{"formula": "Sc6AlN7", "sg": "C2/m", "case": "neutral N vacancy (site 3 of 4), 42-atom cell", "xc": "DFT-r2SCAN", "average outward displacement of the defect's nearest neighbors [angstrom]": 0.081, "maximum host-atom displacement Δr_max [angstrom]": 0.090}
{"formula": "cubic CuNi₄Sc", "sg": "No. 216", "case": "point defect V_Cu[0], 24-atom supercell, referenced to the pure elements", "xc": "DFT-r2SCAN", "E_form [eV]": 1.42}
{"formula": "cubic AlCuRhHf", "sg": "No. 216", "case": "point defect Zr_Hf, 1 of 8 replaced", "xc": "DFT-PBEsol", "substitutional energy [eV]": 0.01}
{"formula": "monoclinic La₆GeTe₃S₂", "sg": "No. 12", "case": "point defect Se_Te (site 2 of 2), 1 of 9 replaced", "xc": "r²SCAN+SOC", "remark": "doubtful: it includes the strain energy of another functional's geometry", "substitutional energy [eV]": -0.69}